We ran PBEsol, with the gap widened to HSE06's on BaHo2PdO5 (P4/mbm) (remark: 4f levels left out) and found that its optical dielectric constant ε∞ with the gap opened to match HSE06 is 4.7 and its ε_static (Eg widened to the HSE06 value) is 32.8.

We ran PBEsol, with the gap widened to HSE06's on cubic CdS (F-43m) and found that its optical dielectric constant ε∞ with the gap opened to match HSE06 is 5.3 and its ε_static (Eg widened to the HSE06 value) is 9.2.

We ran PBEsol, with the gap widened to HSE06's on stannite InZn2CuS4 (I-42m) and found that its optical dielectric constant ε∞ with the gap opened to match HSE06 is 6.2 and its ε_static (Eg widened to the HSE06 value) is 9.1.

We ran PBEsol, with the gap widened to HSE06's on ZnCd2Se3 (Imm2) and found that its optical dielectric constant ε∞ with the gap opened to match HSE06 is 6.3 and its ε_static (Eg widened to the HSE06 value) is 9.9.

When Rb3Ag3As2 (R-3m) is calculated with PBEsol, with the gap widened to HSE06's, the optical dielectric constant ε∞ with the gap opened to match HSE06 is 6.8 and the ε_static (Eg widened to the HSE06 value) is 11.9.

We ran PBEsol, with the gap widened to HSE06's on suredaite (SnPbS3) and found that its optical dielectric constant ε∞ with the gap opened to match HSE06 is 9.9 and its ε_static (Eg widened to the HSE06 value) is 27.0.

We ran PBEsol, with the gap widened to HSE06's on chalcopyrite MgSiAs2 (I-42d) and found that its optical dielectric constant ε∞ with the gap opened to match HSE06 is 8.8 and its ε_static (Eg widened to the HSE06 value) is 11.1.

We ran PBEsol, with the gap widened to HSE06's on Bi2OSe2 (P4/nmm) and found that its optical dielectric constant ε∞ with the gap opened to match HSE06 is 16.1 and its ε_static (Eg widened to the HSE06 value) is 118.2.